Calculated properties

DFT-r2SCAN predicts that Gd3BiO7 in P-1 (at 300 K) has a cubic forces at classical thermal displacements percent of harmonic of 15, a four phonon percent of heat carrying phonons scattering of 10 and a tunnelling percent of conductivity of 15.